Relaxed structures from a DFT study of these cases:
- tetrakis(dimethylamido)hafnium adsorbed on a full inhibitor layer of octylphosphonic acid (bound by OctPO3H2 + OH* → PC8H17O3* + H* + H2O; 5.0 per nm²) on amorphous HfO2 with 6.7 OH per nm²
- the reaction [C8H17O3P]H* + Hf(NMe2)4 → [C8H17O3P]Hf(NMe2)3* + HNMe2 (Hf(NMe2)4 = tetrakis(dimethylamido)hafnium) at a full inhibitor layer of octylphosphonic acid (bound by OctPO3H2 + OH* → PC8H17O3* + H* + H2O; 5.0 per nm²) on amorphous HfO2 with 6.7 OH per nm²
- the reaction Hf(NMe2)4 → HfC8H24N4(H)* (in which the surface's O-H bond parts, with what it took from the surface in brackets; Hf(NMe2)4 = tetrakis(dimethylamido)hafnium) at a full inhibitor layer of octylphosphonic acid (bound by OctPO3H2 + OH* → PC8H17O3* + H* + H2O; 5.0 per nm²) on amorphous HfO2 with 6.7 OH per nm²
- the reaction O-H* + Hf(NMe2)4 → O-Hf(NMe2)3* + HNMe2 (Hf(NMe2)4 = tetrakis(dimethylamido)hafnium) at a full inhibitor layer of octylphosphonic acid (bound by OctPO3H2 + OH* → PC8H17O3* + H* + H2O; 5.0 per nm²) on amorphous HfO2 with 6.7 OH per nm²
- tetrakis(dimethylamido)hafnium adsorbed on a full inhibitor layer of octylphosphonic acid (bound by OctPO3H2 + OH* → PC8H17O3* + H* + H2O; 5.0 per nm²), less one molecule per cell, on amorphous HfO2 with 6.7 OH per nm²
- the reaction Hf(NMe2)4 → HfC8H24N4(H)* (in which the surface's O-H bond parts, with what it took from the surface in brackets; Hf(NMe2)4 = tetrakis(dimethylamido)hafnium) at a full inhibitor layer of octylphosphonic acid (bound by OctPO3H2 + OH* → PC8H17O3* + H* + H2O; 5.0 per nm²), less one molecule per cell, on amorphous HfO2 with 6.7 OH per nm²
- the reaction [C8H17O3P]H* + Hf(NMe2)4 → [C8H17O3P]Hf(NMe2)3* + HNMe2 (Hf(NMe2)4 = tetrakis(dimethylamido)hafnium) at a full inhibitor layer of octylphosphonic acid (bound by OctPO3H2 + OH* → PC8H17O3* + H* + H2O; 5.0 per nm²), less one molecule per cell, on amorphous HfO2 with 6.7 OH per nm²
- the reaction O-H* + Hf(NMe2)4 → O-Hf(NMe2)3* + HNMe2 (Hf(NMe2)4 = tetrakis(dimethylamido)hafnium) at a full inhibitor layer of octylphosphonic acid (bound by OctPO3H2 + OH* → PC8H17O3* + H* + H2O; 5.0 per nm²), less one molecule per cell, on amorphous HfO2 with 6.7 OH per nm²

They can include metastable forms and reference structures, such as a clean host or a free molecule. Learned potentials proposed many of the starting structures, and made any amorphous part.

A slab (C48H116Hf28O75P6), relaxed in r2SCAN+rVV10 with the first 49 atoms held:
273
Lattice="11.0452 0 0 -0.3012 10.8186 0 0 0 37.5" pbc="T T F"
H 3.936 6.808 6
O 4.147 7.473 6.655
H 0.503 1.544 7.021
H 2.618 3.776 7.005
O 1.034 0.885 7.479
O 1.971 3.436 7.627
H 6.892 8.544 7.691
O 1.544 9.102 7.87
O 9.528 8.735 8.066
Hf 3.057 7.979 8.209
H 4.377 10.627 8.22
O 2.018 6.307 8.3
O 4.565 9.685 8.312
O 6.901 8.257 8.61
Hf -0.088 9.996 8.559
O 10.165 4.413 8.75
Hf 2.333 1.742 8.914
O 4.261 1.958 8.916
Hf 1.026 4.792 8.981
H 6.879 6.044 8.958
O 9.872 0.572 9.287
O 6.962 5.309 9.578
O 7.571 2.533 9.751
Hf 8.725 8.243 9.782
O 1.72 0.124 9.932
Hf 5.617 9.168 10.042
O 1.548 3.061 10.13
Hf 8.717 4.309 10.109
O 3.958 7.954 10.117
Hf 5.618 2.347 10.356
O 9.403 6.454 10.39
O 10.53 9.066 10.431
O 5.564 0.263 10.567
Hf 8.797 1.012 10.78
O 7.66 9.826 10.836
O 0.983 5.385 10.872
O 5.046 4.194 10.951
O 6.887 7.56 10.973
O 9.74 2.813 11.216
Hf 6.206 5.764 11.69
O 1.466 8.172 11.661
Hf 0.733 10.249 11.7
Hf -0.152 6.857 11.828
Hf 0.517 3.438 11.92
O 7.726 4.499 11.956
O 4.279 2.079 12.061
O 6.846 1.814 12.203
Hf 3.387 7.977 12.179
O 5.192 9.052 12.168
O 9.974 0.212 12.213
O 1.035 1.495 12.401
O 4.209 6.093 12.38
O 2.774 10.074 12.525
O 10.276 5.039 12.562
Hf 5.303 0.352 12.738
Hf 4.003 3.955 12.714
Hf 7.385 8.66 12.739
O 9.408 8.106 12.756
O 2.105 3.961 13.213
O 6.824 6.821 13.429
O 6.781 10.412 13.459
Hf 7.36 3.104 13.659
O 0.414 9.923 13.685
Hf 10.677 1.093 13.931
O 5.59 4.232 13.912
O 0.359 6.835 13.986
O -0.077 3.16 14.154
O 8.76 1.807 14.319
O 2.942 7.988 14.294
O 4.213 0.169 14.485
Hf 10.125 5.138 14.542
Hf 2.224 9.856 14.617
O 6.246 1.586 14.655
O 8.147 4.752 14.736
Hf 10.084 8.573 14.711
O 7.873 8.708 14.86
H 4.633 7.121 15.002
O 9.553 10.497 15.137
Hf 1.78 3.416 15.233
Hf 7.859 0.148 15.271
O 1.408 1.222 15.274
O 3.82 2.882 15.292
O 3.02 5.277 15.403
Hf 7.396 6.747 15.441
O 5.257 6.626 15.563
O 9.438 6.814 15.601
O 0.594 4.945 15.834
Hf 1.671 6.814 15.782
O 0.816 8.692 15.807
Hf 4.831 4.654 15.92
Hf 4.823 1.192 16.075
H 0.987 1.061 16.194
O 5.941 10.624 16.606
O 6.293 2.939 16.672
O 2.976 10.313 16.658
O 6.709 5.246 17.04
O 8.584 0.826 17.144
O 7.138 7.819 17.214
O 3.025 7.875 17.202
O 1.996 3.17 17.379
O 8.707 3.723 17.358
O 0.079 1.101 17.45
P 7.174 3.848 17.536
H 6.224 10.281 17.509
O 0.845 6.583 17.712
H 0.549 9.306 17.745
O 9.761 9.663 17.724
O 4.148 4.355 17.85
H 9.139 4.555 17.803
P 2.732 9.254 17.782
P 9.862 0.441 17.893
O 4.062 1.832 17.944
P 3.291 3.124 18.214
H 0.906 3.893 18.223
H 9.279 9.099 18.37
O 1.291 9.408 18.376
O 9.553 5.845 18.472
P 0.009 5.862 18.743
P 7.025 8.186 18.68
O 6.7 9.629 18.916
O 0.409 4.361 18.957
H 8.865 7.039 18.979
H 4.718 9.582 19.102
H 3.831 0.028 19.212
H 6.737 2.361 19.207
C 6.809 3.458 19.244
H 6.155 6.061 19.193
H 4.888 7.253 19.177
C 3.65 9.759 19.227
O 8.45 7.907 19.341
H 5.801 3.821 19.447
C 5.906 7.067 19.534
C 9.491 0.723 19.636
H 8.4 0.687 19.682
H 9.804 1.75 19.853
C 2.997 3.26 19.975
H 8.805 3.632 20.067
H 2.672 4.287 20.164
H 9.81 9.554 20.239
H 1.038 2.42 20.284
C 0.392 6.643 20.306
H 1.487 6.698 20.317
H 0.045 7.681 20.26
H 2.33 1.242 20.393
H 4 3.164 20.411
C 7.776 3.863 20.353
H 7.742 4.945 20.516
H 3.367 8.142 20.64
C 3.142 9.211 20.562
H 2.053 9.3 20.612
C 2.055 2.27 20.652
C 9.754 10.555 20.664
H 0.032 0.008 20.94
C 6.022 7.154 21.055
H 5.314 5.142 21.339
H 7.07 6.998 21.341
H 7.442 2.046 21.45
H 5.77 8.162 21.398
H 0.069 4.858 21.476
H 7.819 10.338 21.533
C 7.402 3.126 21.635
C -0.111 5.936 21.559
H 9.849 6.062 21.649
H 4.094 6.359 21.628
H 3.742 0.175 21.735
H 4.846 9.958 21.668
C 5.157 6.132 21.783
C 3.753 9.942 21.754
H 6.355 3.345 21.882
C 8.848 10.482 21.888
C 2.106 2.465 22.166
H 9.196 8.409 22.31
H 9.158 0.624 22.421
H 1.839 3.504 22.401
H 3.141 2.339 22.513
H 0.174 1.613 22.575
H 1.502 0.482 22.728
H 9.306 3.176 22.653
H 1.67 6.383 22.672
C 8.263 3.463 22.842
C 0.583 6.474 22.804
C 1.204 1.517 22.94
H 0.382 7.547 22.896
C 9.183 9.36 22.858
H 8.276 4.55 22.992
H 3.652 8.254 23.075
C 3.348 9.309 23.079
H 2.254 9.296 23.162
C 5.457 6.068 23.274
H 10.193 9.5 23.263
H 6.506 5.778 23.417
H 4.665 4.096 23.606
H 7.177 9.11 23.578
H 5.366 7.072 23.708
H 3.511 5.38 23.89
H 7.85 1.695 23.999
H 0.428 4.7 24.001
C 4.563 5.101 24.036
C 8.178 9.274 24
C 7.752 2.782 24.105
C 0.171 5.763 24.082
H 6.675 2.974 24.199
H 10.126 5.799 24.188
H 5.027 10.119 24.153
C 3.947 9.991 24.303
H 3.834 0.184 24.397
C 1.221 1.748 24.445
H 8.489 7.209 24.516
H 8.13 10.242 24.517
H 0.791 2.731 24.669
H 10.511 0.546 24.772
H 2.257 1.788 24.803
C 8.475 8.184 25.02
H 0.674 10.532 25.094
C 0.462 0.677 25.216
H 1.908 6.32 25.23
H 9.523 3.113 25.295
C 0.815 6.349 25.33
C 8.437 3.238 25.384
H 0.551 7.412 25.408
H 4.13 8.19 25.433
H 9.482 8.332 25.432
H 8.271 4.315 25.511
C 4.872 5.048 25.526
C 3.725 9.197 25.587
H 5.94 4.835 25.669
H 6.463 7.982 25.736
H 2.649 9.06 25.76
H 4.267 3.02 25.86
H 4.704 6.039 25.97
H 2.984 4.189 26.094
C 7.462 8.149 26.156
C 4.051 4.011 26.278
H 0.679 4.57 26.534
H 8.247 1.446 26.553
H 6.833 2.474 26.591
C 7.93 2.494 26.615
C 0.401 5.63 26.605
H 7.426 9.134 26.633
H 5.37 10.175 26.563
H 3.674 0.932 26.665
C 0.307 0.984 26.698
H 10.353 5.647 26.693
H 7.806 6.095 26.743
H 10.734 1.88 26.811
C 4.367 9.823 26.824
H 1.284 1.237 27.122
H 9.455 10.38 27.059
C 7.76 7.085 27.201
C 3.859 0.153 27.409
H 0.019 9.755 27.409
C 10.432 10.647 27.472
H 4.504 9.055 27.593
H 2.11 6.252 27.746
H 8.724 7.269 27.687
C 4.325 4.01 27.775
H 2.587 10.617 27.764
C 8.398 3.104 27.929
C 1.02 6.228 27.861
H 9.488 3.176 27.971
H 5.377 3.795 27.981
H 6.993 7.054 27.978
H 0.701 7.273 27.955
H 8.004 4.116 28.051
H 4.101 4.987 28.213
H 4.374 0.62 28.252
H 3.724 3.264 28.297
H 10.595 0.068 28.528
H 8.07 2.513 28.787
H 0.987 4.42 29.052
C 0.649 5.457 29.12
H 10.61 5.441 29.26
H 1.096 5.897 30.014

A slab (C48H116Hf28O75P6), relaxed in r2SCAN+rVV10 with the first 49 atoms held:
273
Lattice="11.0452 0 0 -0.3012 10.8186 0 0 0 37.5" pbc="T T F"
H 3.936 6.808 6
O 4.147 7.473 6.655
H 0.503 1.544 7.021
H 2.618 3.776 7.005
O 1.034 0.885 7.479
O 1.971 3.436 7.627
H 6.892 8.544 7.691
O 1.544 9.102 7.87
O 9.528 8.735 8.066
Hf 3.057 7.979 8.209
H 4.377 10.627 8.22
O 2.018 6.307 8.3
O 4.565 9.685 8.312
O 6.901 8.257 8.61
Hf -0.088 9.996 8.559
O 10.165 4.413 8.75
Hf 2.333 1.742 8.914
O 4.261 1.958 8.916
Hf 1.026 4.792 8.981
H 6.879 6.044 8.958
O 9.872 0.572 9.287
O 6.962 5.309 9.578
O 7.571 2.533 9.751
Hf 8.725 8.243 9.782
O 1.72 0.124 9.932
Hf 5.617 9.168 10.042
O 1.548 3.061 10.13
Hf 8.717 4.309 10.109
O 3.958 7.954 10.117
Hf 5.618 2.347 10.356
O 9.403 6.454 10.39
O 10.53 9.066 10.431
O 5.564 0.263 10.567
Hf 8.797 1.012 10.78
O 7.66 9.826 10.836
O 0.983 5.385 10.872
O 5.046 4.194 10.951
O 6.887 7.56 10.973
O 9.74 2.813 11.216
Hf 6.206 5.764 11.69
O 1.466 8.172 11.661
Hf 0.733 10.249 11.7
Hf -0.152 6.857 11.828
Hf 0.517 3.438 11.92
O 7.726 4.499 11.956
O 4.279 2.079 12.061
O 6.846 1.814 12.203
Hf 3.387 7.977 12.179
O 5.192 9.052 12.168
O 9.958 0.199 12.244
O 1.025 1.487 12.417
O 4.208 6.104 12.376
O 2.772 10.087 12.532
O 10.28 5.034 12.564
Hf 5.292 0.358 12.73
Hf 4.011 3.95 12.735
O 9.404 8.114 12.715
Hf 7.376 8.674 12.73
O 2.101 3.976 13.174
O 6.84 6.842 13.427
O 6.758 10.421 13.475
Hf 7.378 3.123 13.654
O 0.418 9.936 13.701
Hf 10.684 1.089 13.947
O 5.633 4.285 13.874
O 0.348 6.867 13.962
O -0.064 3.151 14.171
O 8.778 1.776 14.287
O 2.941 8.012 14.294
O 4.228 0.197 14.491
Hf 10.123 5.143 14.541
Hf 2.249 9.87 14.618
O 6.289 1.62 14.669
O 8.154 4.762 14.723
Hf 10.092 8.548 14.65
O 7.918 8.752 14.825
H 4.627 7.189 14.982
O 3.855 2.931 15.179
Hf 1.801 3.475 15.222
Hf 7.845 0.157 15.262
O 1.442 1.218 15.271
O 3.028 5.311 15.334
O 9.605 10.504 15.295
Hf 7.398 6.768 15.446
O 5.256 6.706 15.545
O 9.441 6.829 15.569
O 0.606 4.997 15.802
Hf 1.698 6.82 15.816
O 0.777 8.686 15.843
Hf 4.851 4.713 15.902
Hf 4.851 1.277 16.065
H 1.278 1.089 16.221
O 6.239 3.064 16.645
O 5.94 10.648 16.586
O 2.947 10.394 16.659
H 9.97 10.297 16.809
O 6.67 5.346 16.98
O 8.454 1.119 17.109
O 7.307 7.893 17.208
O 3.102 7.952 17.153
O 2.049 3.091 17.251
O 8.675 3.875 17.386
P 7.19 3.951 17.511
H 6.239 10.322 17.501
O 10.783 2.001 17.722
H 0.673 9.171 17.697
O 4.077 4.435 17.793
O 1.108 6.434 17.774
P 2.791 9.305 17.773
O 9.991 10.408 17.806
O 4.13 1.911 17.935
P 9.636 0.998 18.043
H 9.288 5.179 17.957
H 10.878 2.918 18.151
P 3.271 3.168 18.16
O 9.718 6.024 18.328
O 1.341 9.382 18.375
P 7.111 8.276 18.669
P 0.179 5.719 18.757
O 6.789 9.731 18.858
O 0.286 4.242 18.953
H 8.936 7.191 19.014
H 4.887 7.431 19.032
H 3.897 0.125 19.144
H 6.102 6.194 19.107
H 4.775 9.668 19.093
H 6.593 2.555 19.249
C 6.715 3.646 19.219
C 3.707 9.856 19.203
H 5.716 4.057 19.366
C 5.877 7.207 19.441
O 8.438 7.932 19.457
H 8.085 1.031 19.756
C 9.176 1.069 19.764
C 2.934 3.3 19.912
H 8.703 3.877 20.052
H 2.567 4.315 20.083
H 0.145 7.663 20.117
H 9.32 9.801 20.082
H 9.486 2.039 20.161
H 0.995 2.427 20.169
H 2.305 1.265 20.333
C 7.667 4.095 20.326
C 0.465 6.627 20.278
H 3.93 3.236 20.372
H 7.619 5.182 20.45
H 1.558 6.67 20.356
C 1.999 2.29 20.57
C 3.179 9.368 20.553
H 2.093 9.49 20.594
C 9.39 10.735 20.634
H 3.369 8.298 20.669
H 10.746 0.07 20.88
C 5.915 7.275 20.969
H 5.138 5.282 21.191
H 6.942 7.09 21.303
H 5.675 8.286 21.31
H 7.304 2.322 21.488
H 3.943 6.523 21.466
H 3.846 0.374 21.632
C 7.3 3.408 21.638
H 0.05 4.959 21.569
C -0.123 6.041 21.552
H 9.836 6.181 21.566
C 4.995 6.267 21.649
H 7.487 10.552 21.568
C 3.803 10.13 21.718
H 4.897 10.09 21.66
H 6.265 3.662 21.899
C 8.534 10.631 21.888
C 1.99 2.496 22.082
H 8.829 8.523 22.2
H 1.746 3.545 22.299
H 8.908 0.739 22.473
H -0.003 1.781 22.464
H 3.002 2.34 22.48
H 1.232 0.542 22.556
H 9.23 3.44 22.609
H 1.599 6.618 22.694
C 1.017 1.586 22.817
C 8.197 3.748 22.819
C 0.506 6.681 22.784
H 0.271 7.752 22.8
C 8.849 9.447 22.792
H 8.234 4.837 22.953
C 5.242 6.164 23.149
H 3.586 8.537 23.147
H 2.235 9.642 23.107
C 3.331 9.601 23.065
H 9.865 9.541 23.194
H 6.286 5.873 23.321
H 4.476 4.174 23.411
H 6.843 9.225 23.509
H 3.278 5.427 23.643
H 5.131 7.155 23.61
C 4.326 5.171 23.847
C 7.846 9.359 23.935
H 7.763 2.001 23.999
C 7.706 3.092 24.104
H 0.323 4.969 24.065
C 0.078 6.039 24.093
H 3.968 0.601 24.162
H 6.64 3.321 24.233
H 10.033 6.095 24.193
H 5.002 10.291 24.239
C 1.069 1.742 24.331
C 3.907 10.353 24.257
H 8.059 7.279 24.455
H 7.82 10.324 24.461
H 0.79 2.767 24.605
H 2.102 1.613 24.673
H 10.179 0.888 24.763
H 0.152 10.552 24.776
C 8.101 8.257 24.952
C 0.18 0.754 25.072
H 9.528 3.338 25.24
H 1.823 6.636 25.204
C 0.73 6.674 25.312
H 0.472 7.741 25.349
C 8.452 3.524 25.357
C 4.539 5.096 25.353
H 9.118 8.354 25.355
H 8.351 4.61 25.48
H 3.997 3.034 25.564
H 5.603 4.928 25.565
C 3.394 9.83 25.591
H 2.296 9.854 25.597
H 6.085 8.16 25.69
H 3.667 8.771 25.694
H 2.657 4.144 25.753
H 4.292 6.065 25.808
C 3.714 3.997 26.008
C 7.096 8.287 26.098
H 8.153 1.748 26.524
C 0.284 0.877 26.586
C 7.944 2.821 26.61
H 6.851 2.908 26.648
H 0.596 4.941 26.579
C 0.33 6.006 26.619
H 7.112 9.282 26.557
H 3.892 0.829 26.72
H 10.283 6.035 26.725
H 7.33 6.228 26.727
C 3.919 10.604 26.793
H 5.014 10.628 26.757
H 1.339 0.808 26.877
H -0.049 1.875 26.89
H 9.166 10.68 27.048
H 10.579 9.63 27.061
C 7.359 7.231 27.16
C 10.223 10.632 27.32
C 3.877 3.935 27.519
H 8.345 7.368 27.612
H 2.064 6.663 27.702
H 4.921 3.764 27.796
C 0.977 6.638 27.844
H 9.636 3.317 27.88
C 8.544 3.368 27.898
H 0.662 7.684 27.921
H 3.28 3.131 27.956
H 8.273 4.417 28.04
H 3.564 4.872 27.986
H 6.616 7.266 27.96
C 3.458 10.009 28.117
H 3.818 8.982 28.227
H 2.367 9.978 28.174
H 10.295 10.741 28.404
H 8.199 2.812 28.772
H 3.822 10.585 28.97
H 0.986 4.865 29.089
C 0.64 5.901 29.132
H 10.604 5.878 29.297
H 1.101 6.371 30.002

A slab (C48H123Hf29N4O73P5), relaxed in r2SCAN+rVV10 with the first 49 atoms held:
282
Lattice="11.0452 0 0 -0.3012 10.8186 0 0 0 40" pbc="T T F"
H 3.936 6.808 6
O 4.147 7.473 6.655
H 0.503 1.544 7.021
H 2.618 3.776 7.005
O 1.034 0.885 7.479
O 1.971 3.436 7.627
H 6.892 8.544 7.691
O 1.544 9.102 7.87
O 9.528 8.735 8.066
Hf 3.057 7.979 8.209
H 4.377 10.627 8.22
O 2.018 6.307 8.3
O 4.565 9.685 8.312
O 6.901 8.257 8.61
Hf -0.088 9.996 8.559
O 10.165 4.413 8.75
Hf 2.333 1.742 8.914
O 4.261 1.958 8.916
Hf 1.026 4.792 8.981
H 6.879 6.044 8.958
O 9.872 0.572 9.287
O 6.962 5.309 9.578
O 7.571 2.533 9.751
Hf 8.725 8.243 9.782
O 1.72 0.124 9.932
Hf 5.617 9.168 10.042
O 1.548 3.061 10.13
Hf 8.717 4.309 10.109
O 3.958 7.954 10.117
Hf 5.618 2.347 10.356
O 9.403 6.454 10.389
O 10.53 9.066 10.431
O 5.564 0.263 10.567
Hf 8.797 1.012 10.78
O 7.66 9.826 10.836
O 0.983 5.385 10.872
O 5.046 4.194 10.951
O 6.887 7.56 10.973
O 9.74 2.813 11.216
Hf 6.206 5.764 11.69
O 1.466 8.172 11.661
Hf 0.733 10.249 11.7
Hf -0.152 6.857 11.828
Hf 0.517 3.438 11.92
O 7.726 4.499 11.956
O 4.279 2.079 12.061
O 6.846 1.814 12.203
Hf 3.387 7.977 12.179
O 5.192 9.052 12.168
O 9.983 0.187 12.224
O 1.033 1.484 12.394
O 4.228 6.106 12.395
O 2.775 10.095 12.518
O 10.306 5.041 12.633
Hf 5.298 0.351 12.707
Hf 7.398 8.673 12.734
Hf 4.035 3.956 12.759
O 9.41 8.116 12.757
O 2.122 3.961 13.142
O 6.835 6.836 13.408
O 6.78 10.428 13.461
Hf 7.393 3.111 13.654
O 0.416 9.92 13.699
Hf 10.722 1.074 13.928
O 5.632 4.213 13.941
O 0.361 6.898 13.981
O 8.827 1.765 14.188
O -0.014 3.135 14.193
O 2.964 8.024 14.257
O 4.271 0.231 14.454
Hf 10.144 5.097 14.633
Hf 2.273 9.922 14.591
Hf 10.128 8.535 14.72
O 6.374 1.645 14.777
O 8.146 4.747 14.752
H 4.703 6.934 14.845
O 7.91 8.723 14.866
Hf 7.873 0.17 15.23
O 1.541 1.154 15.184
Hf 1.837 3.49 15.209
O 3.833 2.858 15.265
O 3.126 5.248 15.283
O 9.611 10.508 15.337
Hf 7.408 6.722 15.385
O 5.296 6.573 15.52
O 9.456 6.805 15.635
Hf 1.824 6.838 15.703
O 0.725 5.077 15.767
O 0.861 8.708 15.851
H 1.319 1.098 16.133
Hf 4.835 1.255 16.126
Hf 4.914 4.593 16.054
O 5.989 10.517 16.541
H 10.441 0.43 16.623
O 3.084 10.37 16.613
O 8.3 1.496 16.884
H 6.888 2.843 16.879
O 5.924 2.934 16.867
O 9.793 3.564 16.941
H 5.982 9.607 16.877
O 3.295 7.938 17.048
O 6.765 5.393 17.087
O 10.755 1.195 17.19
O 1.799 3.03 17.233
O 7.074 7.767 17.307
P 9.531 2.181 17.479
O 1.309 6.579 17.718
H 0.901 9.09 17.683
P 2.992 9.265 17.705
O 3.837 4.347 17.818
O 3.858 1.804 17.956
H 10.434 4.46 18.005
P 3.025 3.073 18.153
P 6.951 6.51 18.2
O 1.561 9.361 18.362
H 4.61 6.384 18.719
P 0.342 6.325 18.845
O 10.258 7.371 18.833
H 5.079 9.356 18.835
O 10.817 4.879 18.852
H 9.265 6.908 18.924
H 9.167 10.762 18.982
O 8.143 6.262 19.082
C 4.068 9.694 19.076
H 4.09 10.787 19.119
C 9.395 2.081 19.265
C 5.531 6.523 19.289
H 7.881 0.554 19.381
H 6.925 4.115 19.526
C 8.944 0.66 19.624
H 8.715 2.849 19.641
H 5.271 3.592 19.645
H 10.388 2.302 19.671
H 5.51 7.541 19.683
C 2.443 3.156 19.847
H 1.486 3.679 19.794
H 1.686 1.121 19.91
C 6.057 4.115 20.19
H 2.204 5.993 20.268
H 3.477 8.027 20.305
H 3.13 3.786 20.419
C 1.209 6.427 20.409
C 3.585 9.11 20.404
C 2.277 1.801 20.536
C 5.655 5.561 20.482
H 3.262 1.333 20.643
H 1.347 7.493 20.606
H 9.214 8.976 20.601
H 2.584 9.496 20.614
H 7.536 9.397 20.837
H 4.698 5.585 21.017
C 9.183 0.232 21.064
H 6.671 2.311 21.196
H 6.401 5.977 21.167
C 8.546 9.574 21.231
H 10.233 0.402 21.332
H 0.322 4.7 21.353
H 5.522 9.118 21.372
C 6.409 3.343 21.463
C 0.482 5.759 21.573
C 4.487 9.4 21.597
H 10.528 6.197 21.677
H 8.583 0.841 21.754
H 0.575 2.215 21.804
H 4.503 10.478 21.807
C 1.633 1.944 21.914
H 7.308 3.783 21.915
H 4.388 2.891 22.043
H 8.661 6.983 22.144
H 1.06 10.642 22.219
H 2.101 2.782 22.446
C 5.289 3.324 22.496
H 7.07 7.596 22.509
H 4.055 7.547 22.568
C 8.61 9.08 22.666
C 1.77 0.687 22.762
H 5.025 4.353 22.769
H 2.259 5.516 22.771
C 8.119 7.648 22.827
C 4.001 8.617 22.811
H 2.841 0.478 22.893
C 1.235 5.9 22.889
H 2.936 8.829 22.972
H 9.639 9.164 23.043
H 1.34 6.964 23.136
H 8.001 9.737 23.302
H 5.768 1.502 23.554
C 5.609 2.566 23.776
H 8.165 5.013 23.846
H 0.55 4.098 23.852
H 5.831 8.744 23.944
H 0.024 0.789 24.031
C 0.549 5.178 24.04
C 1.116 0.778 24.138
H 10.539 5.475 24.071
C 4.754 8.855 24.113
H 6.553 2.936 24.197
H 6.588 5.733 24.167
C 8.229 7.144 24.257
H 3.557 2.361 24.378
H 4.604 9.889 24.449
C 7.643 5.754 24.458
H 1.385 1.735 24.606
H 9.282 7.159 24.568
H 0.964 9.497 24.606
C 4.498 2.723 24.809
H 4.398 6.857 24.797
H 7.719 7.854 24.916
H 4.349 3.793 24.997
C 1.247 10.459 25.055
H 2.345 10.454 25.106
C 4.301 7.878 25.192
H 8.536 10.641 25.314
H 7.288 0.681 25.398
H 2.238 5.155 25.381
C 1.185 5.467 25.393
H 3.23 8.019 25.382
H 7.71 5.431 25.5
H 1.196 6.552 25.556
C 7.995 0.071 25.979
H 4.859 0.932 25.992
C 4.768 2.014 26.126
H 9.896 1.922 26.205
H 7.177 9.95 26.217
H 6.135 7.859 26.313
H 8.326 2.709 26.402
H 0.47 3.707 26.405
H 10.454 5.095 26.546
C 5.062 7.96 26.509
H 10.648 10.438 26.459
C 0.696 10.53 26.474
H 5.703 2.361 26.574
C 0.466 4.794 26.553
H 8.983 8.427 26.729
H 3.967 2.191 26.847
H 1.212 0.701 26.896
C 9.039 2.024 26.889
H 1.135 8.459 26.932
H 4.752 5.883 27.035
H 4.925 8.949 26.964
N 8.436 0.745 27.182
C 1.296 9.45 27.365
C 4.63 6.873 27.485
H 8.433 6.943 27.527
H 2.376 9.587 27.472
C 9.069 7.837 27.644
H 10.109 7.482 27.71
H 9.392 2.501 27.805
H 3.577 6.983 27.754
H 2.12 4.794 27.924
C 1.074 5.121 27.91
H 1.096 6.209 28.044
H 5.218 6.898 28.403
H 0.855 9.445 28.365
H 4.47 0.395 28.687
H 5.824 1.53 28.805
N 8.7 8.618 28.8
Hf 7.91 10.502 28.907
H 0.309 3.391 28.961
C 0.315 4.479 29.063
H 10.32 4.814 29.08
C 5.335 0.689 29.302
H 10.949 0.276 29.401
N 5.959 10.41 29.488
H 4.449 8.931 29.611
H 0.761 4.721 30.029
C 8.942 7.891 30.03
H 8.343 6.967 30.086
H 9.999 7.598 30.126
C 5.324 9.302 30.168
H 4.94 1.049 30.265
H 6.018 8.467 30.287
N 9.142 0.689 30.402
C 10.592 0.686 30.353
H -0.044 1.703 30.44
H 8.688 8.503 30.903
H 11.035 0.083 31.161
H 4.969 9.594 31.169
H 7.548 1.274 31.62
C 8.639 1.303 31.608
H 8.955 2.354 31.688
H 9.002 0.788 32.511
